Crystal	System	Method	Remark	Result
interstitial H atom near the interface of Al2O3 with Al0.25Ga0.75N(0001)	5.0 Å into the Al0.25Ga0.75N from interface 2, the N face, (000-1), of Al0.25Ga0.75N against Al2O3, bonded to 1 N at charge +1, bonded to 2 Al + 1 Ga at charge -1	HISS	one site in one model; shallow levels aren't counted	q(EF = E_VBM), Al0.25Ga0.75N 1 e; stable charge state at the CBM of Al0.25Ga0.75N -1 e
amorphous Si3N4 with NH2 and NH surface densities of 4.3 and 4.3 nm⁻²	etch step (*N)2(*NH)Si(OH) + H2O(g) → (*N)2Si(OH)2···*NH2 (H2O adding across the Si-N back bond (to *NH)), initial d(Si–O) = 1.64 Å and d(Si–N) = 1.71, 1.79, 1.86 Å at the reacting Si, cell area 1.16 nm²	r2SCAN+rVV10	this method missed its lab check on barriers; its edge-sharing tetrahedra may be unusually reactive; one patch of a glass that a learned potential made; one site of one small amorphous model; other bonds change too; the surface is metastable, as it has a lower form	reaction barrier measured from the adsorbed initial state 2.03 eV; ETS (relative to separated reactants) 1.30 eV; ΔE‡_rev 2.49 eV
bare a-Al2O3 slab	ligand transfer O* + NbCl5 → O-NbCl4* + Cl*, which hands Cl to a top Al atom (originally bonded to 3 O), cell area 1.11 nm²	r2SCAN+rVV10	one patch of a glass that a learned potential made	TS Bader partial charge on the reacting O atom -1.67 e; TS Bader partial charge on the reacting Al atom 2.56 e; TS Bader partial charge on the reacting Nb atom 2.50 e; TS Bader partial charge on the reacting Cl atom -0.81 e
ZrO2 in non-crystalline form	reaction Zr-O + HBr → Zr-Br + H-O of one molecule with one Zr-O bond, bond selected as typical, Zr–O distance 2.05 Å, first shell of 7 O for the attacked Zr and 3 Zr for the leaving O, Zr–O–Zr angles involving the bond 98°, 140°	rev-vdW-DF2 on r2SCAN+rVV10 geometries	the same calculation in r2SCAN+rVV10 missed its lab check on reaction energies; a learned potential made the glass; other bonds change too; the search is unsure in glasses with a metal; the molecule falls apart with no barrier; the attacked bond doesn't fully break; includes a lasting rearrangement of the glass	ΔEr with respect to the isolated gas molecule and the empty glass host (exothermic if < 0) 2.19 eV
amorphous InZnO_x (In/Zn = 1/1)	metal with a share of the trapped electrons at an O vacancy (charge 0)	LAK on r2SCAN geometries	such values missed their lab check, which had only other elements; a learned potential made the glass; some sites may ionize in a larger cell; some sites aren't minima in HSE06; some sites include a lasting rearrangement of the glass	mean magnitude of the ¹¹⁵In quadrupolar coupling constant C_Q over 26 sites where that atom is In 237 MHz; lower end of the range of ¹¹⁵In C_Q magnitudes at 26 indium sites 91 MHz; maximum magnitude of the ¹¹⁵In quadrupolar coupling constant C_Q over 26 In sites 420 MHz; SD (1σ) of abs(C_Q) for ¹¹⁵In over 26 In sites 83 MHz; average absolute ¹¹⁵In quadrupole coupling constant C_Q for the 10 sites where In is bonded to 3 O 266 MHz; average absolute ¹¹⁵In quadrupole coupling constant C_Q for the 10 sites where In is bonded to 4 O 240 MHz
amorphous mixed oxide of indium, gallium and zinc in the atomic proportions 4:1:1	Ga atom (neighbours O at 1.86, 1.88 and 1.94 Å; H at 1.55 Å; nearest metal In at 3.01 Å; 1.55 Å from the defect) at an O vacancy holding one H (charge -1; as H on metal; the missing O was bonded to 1 In and 2 Ga; nearest metals Ga at 1.6 Å, In at 1.7 Å, Ga at 2.1 Å, In at 3.5 Å and In at 3.6 Å)	DFT (r2SCAN)	such values missed their lab check; a learned potential made the glass; it may ionize in a larger cell; metals trap two of the electrons, and in HSE06 such forms are almost never as stable as charge +1	⁷¹Ga C_Q -29.7 MHz; asymmetry parameter η of the electric field gradient tensor 0.83
amorphous mixed oxide of indium, gallium and zinc in the atomic proportions 10:1:1	O atom (bonded to 3 In; 3.49 Å from the defect) at an O vacancy (charge +2; the missing O was bonded to 4 In; nearest metals In at 2.2 Å, In at 2.4 Å, In at 2.7 Å, In at 2.8 Å and In at 3.5 Å)	DFT (r2SCAN)	not checked against measurements; a learned potential made the glass; without the cell's charged background, about 0.2 eV higher per unit of positive charge; with the core hole its sign may differ	ΔEB(O 1s, initial state) with respect to the pristine-film O average -0.04 eV; initial-state O 1s core-level shift (CLS) from the same atom's binding energy in the pristine structure -0.10 eV
an extra Rh atom in organosilicate glass (SiCOH) with CH2 as a quarter of its bridges	charge +2, Fermi level at mid-gap, mean over cells' lowest sites	r2SCAN+rVV10 on r2SCAN geometries	not checked against measurements; the glass is a bond-switching model	heat of solution relative to bulk Rh 6.87 eV; formation energy with μ_Rh set to the energy of an isolated Rh atom 1.08 eV